First-principles data

With HSE06 hybrid DFT, we obtain for a (001) slab of Sc2Se3 (Fddd, orthorhombic) (film 11.4 angstroms in thickness) an electron affinity of 3.8 eV.

Calculations on the neutral F vacancy (VF) (site 2 of 2) in Rb2PdAgF6 (I4/mmm, tetragonal) (periodic cell with 30 atoms) with GGA-PBEsol yield a density of states within about 0.4 eV of the Fermi energy of 0.236 states/eV per atom.